Calculated properties

Crystal; Space group; Method; Result
In₄Bi; Cmce; r²SCAN+rVV10; "nearest neighbours (In–In) 3.03 Å; nearest neighbours (In–Bi) 3.20 Å"
ZrTa₂W; P4/mmm; DFT-r2SCAN; "absorption of a small sphere in water (400 to 700 nm) 13 μm²/μm³; absorption of a small sphere in water (700 to 1350 nm) 5.0 μm²/μm³"
Ra₃In₂O₆; I4/mmm; DFT-r2SCAN; "nearest neighbours (In–O) 2.08 Å; nearest neighbours (Ra–O) 2.71 Å"
TlMgScTe₃; P2₁/m; r²SCAN+rVV10; "band centre from the valence band top (filled shells, Te 5s) -10.82 eV; electrons per atom (filled shells, Te 5p) 4.8; band centre from the valence band top (filled shells, Te 5p) -2.29 eV"
KC₆OF₅·2H₂O; C2/c; r²SCAN+rVV10; "nearest neighbours (H–O) 0.98 Å; nearest neighbours (C–O) 1.31 Å; nearest neighbours (C–F) 1.34 Å; nearest neighbours (K–O) 2.68 Å"
Rb3CaCu2F9; C2; r²SCAN+U; "mean Bader charge (Rb) 0.90 e; mean Bader charge (Ca) 1.66 e; mean Bader charge (Cu) 1.44 e; mean Bader charge (F) -0.80 e"
PdTl₂; I4/mcm; DFT-r2SCAN; "colour CIELAB (L*) 86; colour CIELAB (a*) 2; colour CIELAB (b*) 8; colour CIELAB (C*) 9"
ScZrMnCo₃; R3m; DFT-r2SCAN; "interband ε2 (0.5 eV) 62; interband ε2 (0.75 eV) 59; interband ε2 (1 eV) 40; interband ε2 (1.25 eV) 35; interband ε2 (1.5 eV) 31; interband ε2 (2 eV) 28"